Computed values

Within PBEsol, ScAlO3 (space group I4/mcm) (remark: doubtful) is found to have a hole mass (harmonic mean over directions) of 1.093 m_e.

B2 CoAl (space group Pm-3m) (+0.5% biaxial strain in the (110) plane) was studied in PBE (remark: without LO-TO splitting), where its highest zone-center phonon frequency equals 328 cm⁻¹.

Within BLYP, BCoNi (space group Ima2, No. 46) is found to have a density of states within about 0.2 eV of the Fermi level of 1.158 states/eV per atom, a spin polarisation near the Fermi level of -47.31 % and a largest spin moment on one atom of 0.615 μB.

Within PBE0@PBE, HfLi8O6 (space group R-3, No. 148) is found to have a theoretical smallest direct gap of 8.161 eV.